Simulation summary

Crystal, Space group, Case, Functional, Result
AuSn, -, "(110) film, t ≈ 15 Å, outermost Au atoms replaced with Ni", DFT-PBEsol, workfunction 4.3 eV
monoclinic Nb₂Te₃ (010), "C2/m, #12", d_slab = 7.3 Å, DFT-PBEsol, density of electronic states g(E) within roughly 0.2 eV on either side of the Fermi level 0.470 states/eV per atom
tetragonal Rb₂HgO₂, "I4/mmm, #139", "Li replacing Hg, 1/9 substitution", DFT (r2SCAN), net magnetic moment of the simulation cell (spin only) 1 μB; highest spin moment of any atom 0.396 μB
Nb6IrSn, Pm-3, -, DFT (LDA), density of electronic states g(E) within roughly 0.4 eV on either side of the Fermi level 1.061 states/eV per atom
monoclinic NiAg₄Al₅, "Pm, #6", "In replacing Al (site 1 of 5), 1/20 substitution", DFT-PBEsol, density of electronic states g(E) within roughly 0.4 eV on either side of the Fermi level 0.279 states/eV per atom
Sr4TiCoO8, Cmmm, -, DFT-PBEsol, density of electronic states g(E) within roughly 0.4 eV on either side of the Fermi level 0.320 states/eV per atom; electron spin polarization in an energy window around EF -71.47 %; highest spin moment of any atom 0.700 μB
monoclinic HfSn₂S₆, "C2/m, #12", -, r²SCAN+D3(BJ), formation enthalpy -1.0 eV atom⁻¹
HfAgCuIn, -, "(110) film, thickness ≈ 14 Å", DFT-PBEsol, density of electronic states g(E) within roughly 0.2 eV on either side of the Fermi level 0.436 states/eV per atom